Simulation summary

Formula	Symmetry	Case	Method	Remark	Result
SiH3OCH3 on Si-terminated ZrSi2(021) (cell axes c < a < b)	-	-	RPBE//rev-vdW-DF2	the same calculation in rev-vdW-DF2 missed its lab check	adsorption energy (negative if bound) 0.13 eV; formation energy (against CH4(g), H2O(g), SiH4(g) and H2(g)) 0.91 eV
amorphous SiO_x network with stoichiometry x = 1.5 (represented by Si44O66)	-	one Ar atom, at one cell's bottleneck, in a ring of 7 Si and 5 O atoms, centred 2.28 Å from the nearest atom of the undisturbed glass, closest contact Ar to O 2.66 Å, at the transition state	r2SCAN+rVV10	the glass is a bond-switching model; the top is approximate, as no saddle converged	harmonic wavenumber of the guest with the glass held still (highest mode) 260 cm-1; harmonic wavenumber of the guest with the glass held still (2nd highest mode) 180 cm-1
surface reaction cyclo[C(O)CHCH2CHCHCHCHCH](ads) → cyclo[CCHCH2CHCHCHCHCH](ads) + O(ads) on Rh(100)	-	-	r2SCAN+rVV10//rev-vdW-DF2	not checked against measurements	reaction energy (each species adsorbed separately) 0.40 eV
amorphous InGaZnO_x (In/Ga/Zn molar ratio 3/1/2)	-	O atom (bonded to 2 In and 1 Ga; 3.99 Å from the defect) at interstitial H (charge -1; as a hydroxyl; nearest metals Ga at 2.3 Å, Zn at 2.6 Å, In at 2.7 Å, Ga at 2.8 Å and In at 2.8 Å)	r²SCAN	not checked against measurements; a learned potential made the glass; it may ionize in a larger cell; metals trap two of the electrons, and in HSE06 such forms are almost never as stable as charge +1; without the cell's charged background, about 0.2 eV higher per unit of positive charge; with the core hole its sign may differ	initial-state O 1s binding-energy shift (relative to its element's mean in the defect-free film) -0.17 eV; initial-state O 1s binding-energy shift (relative to the same atom without the defect) -0.14 eV
gas-phase abstraction Ir(MeCp)(chd) + F → Ir(cyclo[C(CH2)CHCHCHCH])(chd) + HF	-	chd: 1,3-cyclohexadiene	ωB97M-V//ωB97X-D3(BJ)	this method missed its lab check on transition metals' reaction enthalpies	reaction enthalpy at 298 K -171.4 kJ/mol; Gibbs energy of reaction at 100 °C and 1 bar -177.5 kJ/mol; Gibbs energy of reaction at 200 °C and 1 bar -179.4 kJ/mol; Gibbs energy of reaction at 300 °C and 1 bar -181.3 kJ/mol; Gibbs energy of reaction at 400 °C and 1 bar -183.4 kJ/mol
Ni at the bcc Mo Σ3(110) twist grain boundary	-	one solute per 0.84 nm² of boundary area	GGA-PBEsol	only its sign in r2SCAN was checked against measurements	Rice-Wang change in the work of separation per solute atom (negative if embrittling) (solute at its most stable site on either fracture surface) -0.37 eV
monoclinic HfO2	-	technetium dopant on a hafnium site, charge 0, spin 3/2, about C1 symmetry, nucleus: Hf with 7 O at 2.05 to 2.27 Å, 3.35 Å from the atom with the most spin	r2SCAN on HSE06 geometries	-	net spin on the atom (in its Voronoi cell) 0.007 electrons
monoclinic ZrO2 (P21/c) with Mg on 3.12% of its metal sites, 1.56% of its O sites vacant as charge compensation and an extra 3.12% vacant without it	-	stress-free, Zr31MgO61 SQS supercell, one configuration	r2SCAN+rVV10	not checked against measurements	Hill bulk modulus 187 GPa; Hill shear modulus 86 GPa
2-atom bismuth nucleus on the clean TiC(100) surface	-	putative global minimum, unreacted with the surface	GGA-PBEsol	the same calculation in r2SCAN+rVV10 missed its lab check	binding energy per atom against isolated adatoms (positive if bound) 0.52 eV; energy to detach one atom as an isolated adatom 1.04 eV; binding energy per atom against free atoms (positive if bound) 3.17 eV
clean Ge(100)-p(2×2) with buckled dimers	-	surface Ge atom (bonded to H and 3 Ge; 0.7 Å below the adsorbate-free surface's top heavy atom) beside intact adsorbed SiHMe3, at a coverage of 0.78/nm²	HSE06 ΔSCF on r2SCAN+rVV10 geometries	its lab check passed, but had no case like this; a 3p hole stands in for the 3d one	core-level Ge 3d5/2 binding energy (from the vacuum level of the adsorbate-free surface, calibrated to one measured line) 34.26 eV; core-level Ge 3d5/2 binding-energy shift (relative to the substrate's own line) 0.44 eV
MgO	-	rhenium on the magnesium site (ReMg), lowest formation energy configuration for each q	r²SCAN	the supercell may bias an open shell's anisotropy; not checked against measurements	slope of the formation energy with tensile biaxial strain in the (001) plane (charge +1, Fermi level at the valence band top, minimum over orientations) -76 meV/%; slope of the formation energy with tensile biaxial strain in the (001) plane (charge +1, Fermi level at the valence band top, maximum over orientations) -46 meV/%; slope of the formation energy with tensile strain under uniaxial stress along [110] (charge +1, Fermi level at the valence band top, minimum over orientations) -36 meV/%; slope of the formation energy with tensile strain under uniaxial stress along [110] (charge +1, Fermi level at the valence band top, maximum over orientations) -22 meV/%
gaseous FeCl(CO)2	-	name: dicarbonylchloroiron	binary-encounter-Bethe (BEB) theory on G0W0 levels//ωB97X-D3(BJ)	not checked against measurements; a ground state's spin is unsure	total electron-impact ionization cross section at 8 eV 0.00426 Å²; total electron-impact ionization cross section at 10 eV 0.183 Å²; total electron-impact ionization cross section at 12 eV 0.814 Å²; total electron-impact ionization cross section at 15 eV 2.12 Å²; total electron-impact ionization cross section at 20 eV 4.40 Å²; total electron-impact ionization cross section at 30 eV 8.29 Å²
4H-SiC	No. 186	complex formed by phosphorus on the carbon site and vanadium on the silicon site, 4H polytype, charge 0, spin 1, on the quasi-cubic site of C and the quasi-cubic site of Si, about C3v symmetry, nucleus: V with 4 C at 1.99 to 2.47 Å and 1 P at 2.28 Å, part of the defect and with the most spin	HSE	transition-metal guests' couplings missed their lab check; the orbital term is left out, and may be large	isotropic ⁵¹V hyperfine coupling a -77.8 MHz; axial ⁵¹V hyperfine coupling b (A∥ = a + 2b) 41.1 MHz
amorphous Ga-Zn-O with Ga:Zn = 2:1	-	O atom (bonded to 1 Ga and 3 Zn; 3.44 Å from the defect) at interstitial H (charge -1; as a hydroxyl; nearest metals Ga at 2.4 Å, Zn at 2.5 Å, Zn at 3.1 Å, Ga at 3.1 Å and Zn at 3.2 Å)	r²SCAN	such values missed their lab check; a learned potential made the glass; it may ionize in a larger cell; metals trap two of the electrons	quadrupole coupling C_Q of ¹⁷O -2.37 MHz; field-gradient asymmetry η 0.80
clean W(110) surface	-	surface W atom (bonded to 10 W, and to 2 C of the adsorbate; 0.1 Å above the adsorbate-free surface's top heavy atom) beside intact adsorbed C2H4, at a coverage of 0.88/nm²	PBEsol ΔSCF on r2SCAN+rVV10 geometries	its lab check passed, but had no case like this	core-level W 4f7/2 binding energy (from the Fermi level, calibrated to one measured line) 31.32 eV; core-level W 4f7/2 binding-energy shift (relative to the substrate's own line) -0.08 eV
thermal ALD of TiSi on Si-terminated TiSi(210) (axes b < c < a) from Ti(CH3)2Cp2, then SiH4, then H2	-	doses: 10 Pa for 2 s then 100 Pa for 10 s then 100 Pa for 10 s, with 5 s purges	a mean-field microkinetic model on rev-vdW-DF2 (worse than guessing on published processes)	this model missed its lab check; growth from the precursor alone may be false; the model has no sink for the precursor's carbon, so any that stays limits growth; no growth of TiSi, with solid SiC favoured; that may be false, as this functional puts deposition too far uphill	net Si growth per cycle (100 °C) 0.00 atoms/nm²; net Ti growth per cycle (100 °C) 0.00 atoms/nm²; net Si growth per cycle (200 °C) 0.00 atoms/nm²; net Ti growth per cycle (200 °C) 0.00 atoms/nm²; net Si growth per cycle (300 °C) 0.054 atoms/nm²; net Ti growth per cycle (300 °C) 0.027 atoms/nm²
amorphous In-Ga-O with In:Ga = 3:1	-	O atom (bonded to 3 In; 3.33 Å from the defect) at interstitial H (charge +1; as a hydroxyl; nearest metals Ga at 2.5 Å, In at 2.6 Å, In at 2.9 Å, In at 3.0 Å and In at 3.1 Å)	HSE06 on r2SCAN geometries	such values missed their lab check; a learned potential made the glass	quadrupole coupling C_Q of ¹⁷O 3.68 MHz
reaction Ni(tmeda)Cl2* → NiCl2* + tmeda* on Al-terminated Ni2Al3(10-11)	-	tmeda: tetramethylethylenediamine	RPBE//rev-vdW-DF2	this method puts whole depositions too far uphill; may be bound too weakly, as this method favours another spin	reaction energy (each species adsorbed separately) -0.37 eV
F occupying the oxygen site in amorphous 2:1:1 In-Ga-Zn oxide	-	at an O position whose bonds measured 1.99 and 2.02 Å to Zn and 2.15 and 2.17 Å to In before the defect was created	r²SCAN	a learned potential made the glass; not checked against measurements; one site in one model	Fermi level, counted upwards from the conduction band minimum, at which the ion takes two electrons and parts into a neutral O vacancy and a distant ion (charge +1) 0.90 eV
amorphous In-Ga-O with In:Ga = 1:1	-	Ga atom (bonded to 4 O; to 5 O without the defect; 2.28 Å from the defect) at interstitial H (charge -1; as a hydroxyl; nearest metals Ga at 2.3 Å, Ga at 2.6 Å, In at 2.6 Å, Ga at 2.6 Å and In at 2.7 Å)	LAK on r2SCAN geometries	such values missed their lab check; a learned potential made the glass; metals trap two of the electrons, and in HSE06 such forms are almost never as stable as charge +1; includes a lasting rearrangement of the glass	quadrupole coupling C_Q of ⁷¹Ga 27.1 MHz
monoclinic ZrO2	No. 14	magnesium on the zirconium site (MgZr), spin-polarized, total moment 1 μB at charge state +1 and 0 μB at charge state 0	r²SCAN	the same atoms are lower as another defect; from an extrapolated curve; such values missed their lab check	relaxation energy (charge +1, from the geometry of charge 0) 0.82 eV; Huang Rhys factor (charge +1, from the geometry of charge 0) 21
PH3_ads → PH2_ads + H_ads on aluminum-terminated NiAl(100)	-	-	RPBE//rev-vdW-DF2	-	activation barrier from the adsorbed reactant 0.38 eV; energy of the transition state relative to the gas-phase reactant -0.09 eV
reaction TiCpCl3* + Si* → TiCpCl2* + SiCl* on Si/Ti-terminated Ti5Si3(0001)	-	-	harmonic transition-state theory on rev-vdW-DF2	this method missed its lab check on barriers; the program warned about an electronic state	log10 of the forward rate constant in s⁻¹ (200 °C, per site at unit coverages) -2.7; log10 of the forward rate constant in s⁻¹ (300 °C, per site at unit coverages) -0.1; log10 of the forward rate constant in s⁻¹ (400 °C, per site at unit coverages) 1.8
gaseous Re(HCOO)Cl4	-	-	PBE0-D3(BJ)//ωB97X-D3(BJ)	the singlet is spin-contaminated, so the true gap may be twice this; strong spin-orbit coupling is left out	energy of the singlet relative to the triplet 28.6 kJ/mol